Simulation summary

process IrS3(g) + e⁻ → IrS2(g) + S⁺(g) + 2e⁻
functional: r2SCAN-D4//ωB97X-D3(BJ)
remark: not checked against measurements
thermochemical onset at 0 K: 14.58 eV

amorphous InGaZnO4 generated with a cooling rate of 3 K/ps, In atom (neighbours O at 2.13, 2.14, 2.15, 2.27 and 2.28 Å; H at 1.90 Å; nearest metal Ga at 3.12 Å; 1.9 Å from the defect) at interstitial H (charge -1; as H on metal; nearest metals In at 1.9 Å, Zn at 1.9 Å, Zn at 2.5 Å, In at 3.2 Å and In at 3.3 Å)
functional: LAK ΔSCF on r2SCAN geometries
remark: not checked against measurements; a learned potential made the glass; usually not the lowest form at this charge; includes a lasting rearrangement of the glass; without the cell's charged background, about 0.2 eV higher per unit of positive charge
ΔBE(In 3d) relative to the In mean in the defect-free film: -0.38 eV

the gas-phase dissociation CHClBr2 → CHBr2 + Cl
functional: B2GP-PLYP-D3(BJ)//ωB97X-D3(BJ)
remark: not checked against measurements
bond dissociation energy at 0 K: 3.11 eV

electron-impact ion-pair formation from gas-phase MoO2ClBr giving MoO2Cl⁺ and Br⁻
functional: ωB97M-V//ωB97X-D3(BJ)
remark: not checked against measurements
thermochemical onset at 0 K: 9.60 eV

Ga2S3 monolayer (α-In2Se3 prototype), at -4% biaxial strain, in a form with sixfold metals and the middle anion centred (AbCaB), on the polar form's lattice
functional: r2SCAN+rVV10
remark: not checked against measurements
relative energy with respect to the polar structure: 253.13 meV per 5-atom cell

PtCl(ads) on PtSi(011) (b < a < c setting) with outermost Si layer
functional: optB88-vdW//rev-vdW-DF2
remark: the same calculation in rev-vdW-DF2 missed its lab check
formation energy, ΔE_form, using solid Pt, HCl gas and H2 gas as references: -0.73 eV

Si(100)-(2×1):H with one H per dimer atom, reaction Si-H* + Ru(tmm)(CO)3 → Si-Ru(CO)3(tmm·H)* (Ru(tmm)(CO)3 = tricarbonyl(trimethylenemethane)ruthenium), 1.18 nm² cell
functional: rev-vdW-DF2//r2SCAN+rVV10
remark: not checked against measurements
final-state energy with products adsorbed, relative to reactants at infinite separation: -0.66 eV

single Cu adatom on Cu(100) with 25% of the surface-layer atoms replaced by Pd
functional: transition-state theory on RPBE with r2SCAN+rVV10's prefactor
remark: not checked against measurements; the added element's arrangement is assumed
hopping rate per path in the easiest direction at 25 °C: 9100 s⁻¹
hopping rate per path in the easiest direction at 100 °C: 490000 s⁻¹
hopping rate per path in the easiest direction at 250 °C: 4.6e+07 s⁻¹
hopping rate per path in the easiest direction at 400 °C: 5.7e+08 s⁻¹

H interstitial in 1:4:1 (In:Ga:Zn) amorphous In-Ga-Zn oxide, Fermi level at the conduction band minimum, against ½H2
functional: HSE06
remark: a learned potential made the glass; the activation energy is too high, to judge by measurements
σ(E_f,min + Em,LR) over samples, q = +1: 0.13 eV

an antiparallel bilayer of PtS2 in AbC AcB stacking, at +4% biaxial strain, sites lettered from the bottom, anions in capitals
functional: r2SCAN+rVV10
remark: not checked against measurements
energy of the top of the valence band measured from the vacuum level on the upper side, at 0.25 of the distance from Γ to K: -6.076 eV
layer-resolved VBM weight (layer 1, numbered bottom to top): 54 %
layer-resolved VBM weight (layer 2, numbered bottom to top): 46 %
conduction-band minimum E_CBM at fractional position 0.52 along Γ→M, with the vacuum level above set to zero: -4.970 eV
share of the CBM partial charge density in layer 1 from the bottom: 42 %
share of the CBM partial charge density in layer 2 from the bottom: 58 %

O at the Σ11(113)[1-10] STGB in bcc Mo, interstitial, 3.04 solute atoms per nm²
functional: r2SCAN
d_min(O-Mo): 2.06 angstrom
net atomic charge of the O solute from Bader analysis: -1.24 e
normal expansion relative to the clean grain boundary: 0.12 angstrom

chlorine substituting for oxygen in amorphous In2O3, at an O site originally bonded to In at 2.05 Å, In at 2.11 Å, In at 2.20 Å, In at 2.23 Å, Fermi level at the conduction band minimum, against ½Cl2 and ½O2
functional: r2SCAN
remark: a learned potential made the glass; not checked against measurements; one site in one model; the ion has left its site, so it's more like an interstitial near a neutral vacancy; in a larger cell the conduction band may take its electrons
formation energy in charge state -1: 4.09 eV

clean Ru(0001), reaction CH3O3S* → CH3O2S* + O* at a full inhibitor layer of methanesulfonic acid (bound by MeSO3H → CH3SO3* + ½ H2; 5.7 per nm²), 1.57 nm² cell
functional: r2SCAN+rVV10
S–O separation at the saddle point for the bond that breaks: 1.96 angstrom
lower bound on the magnitude of the imaginary vibrational frequency at the transition state: 421 1/cm

an isolated pair of neutral Na and Mo atoms, lowest electronic state found, head-on collision, by centre-of-mass energy
functional: scalar-relativistic CCSD(T)
remark: not checked against measurements
turning-point distance for a collision energy of 10 eV: 1.557 angstrom
turning-point distance for a collision energy of 30 eV: 1.265 angstrom
turning-point distance for a collision energy of 100 eV: 0.956 angstrom
turning-point distance for a collision energy of 300 eV: 0.700 angstrom
turning-point distance for a collision energy of 1000 eV: 0.489 angstrom
turning-point distance for a collision energy of 3000 eV: 0.3199 angstrom

Al vacancy on Al-terminated fluorite AuAl2(111), ideal cut, lowest-energy termination
functional: RPBE
remark: not checked against measurements; this ideal face wouldn't be stable in equilibrium
E_f,eff (300 °C, stoichiometric bulk reference): 0.14 eV

zinc-blende ZnS (F-43m, No. 216), Sn_Zn, net spin 1 μB at charge +1 and 0 μB at charge 0
functional: HSE06
remark: such values missed their lab check
structural relaxation energy of the q = +1 state from the atomic positions of the q = 0 state: 0.64 eV
Huang–Rhys factor on the q = +1 potential energy surface, starting from the q = 0 structure: 51
effective mode energy in charge state +1, one-dimensional +1/0 configuration coordinate: 11 meV
structural relaxation energy of the q = 0 state from the atomic positions of the q = +1 state: 0.61 eV
Huang–Rhys factor on the q = 0 potential energy surface, starting from the q = +1 structure: 41
effective mode energy in charge state 0, one-dimensional +1/0 configuration coordinate: 13 meV

dissociation of adsorbed SiIN(CH3)2 into SiN(CH3)2* and I* on Si-terminated NbSi2(10-12)
functional: rev-vdW-DF2
remark: this method missed its lab check
activation barrier relative to the adsorbed reactant: 0.46 eV

process AsFCl2(g) + e⁻ → AsFCl(g) + Cl⁺(g) + 2e⁻
functional: ωB97M-V//ωB97X-D3(BJ)
remark: not checked against measurements
thermochemical onset at 0 K: 16.29 eV

gaseous MnCp(CO)2(thf), thf: tetrahydrofuran
functional: PBE0-D3(BJ)
shortest Mn–C bond distance between the central atom and a ligand: 1.763 angstrom
longest Mn–C coordination distance at the Mn center: 2.163 angstrom
r(Mn-O) between the central atom and the ligand: 2.079 angstrom
q(Mn) of the central atom, IAO: 0.63 e
Bader charge of the central Mn atom: 0.99 e

V_O in amorphous In-Ga-Zn-O (In:Ga:Zn = 1:3:2 at. ratio), 168-atom sample no. 7
functional: r2SCAN + transition-state theory
remark: a learned potential made the glass; not checked against measurements
Ea from an Arrhenius fit of the defect diffusivity over 100–400 °C, charge state +2: 1.23 eV
log10 of the frequency factor D0 for diffusion in cm²/s, charge +2, 100–400 °C: -1.5

surface reaction cyclo[CH(SiH2)CHCHCHCH](ads) → cyclo[CH(SiH)CHCHCHCH](ads) + H(ads) on tetragonal MoSi2(112) (Si termination)
functional: rev-vdW-DF2
remark: not checked against measurements; the surface itself rearranges
ΔrE for separately adsorbed species: -0.13 eV

the gas-phase dissociative ionization e⁻ + SnMe(OMe)2 → Sn(OMe)2⁺ (rearranged) + CH3 + 2 e⁻
functional: PBE0-D3(BJ)//ωB97X-D3(BJ)
remark: not checked against measurements
thermochemical onset at 0 K: 9.07 eV

GaAs (gallium monoarsenide), Bi_As, neutral
functional: HSE06 (partly with r2SCAN force constants) + T-matrix
remark: not checked against measurements
frequency of resonant phonon scattering: 1.7 THz

tetragonal Zr2Si (dizirconium silicide) (I4/mcm, No. 140), V_Zr–V_Si complex
functional: r2SCAN
remark: this method missed its lab check on diffusion in compounds; its lowest form is 2 × Si vacancy plus Si on Zr's site; uses lower magnetic states in which it wasn't relaxed
effective formation energy at 300 °C and exact stoichiometry: 5.75 eV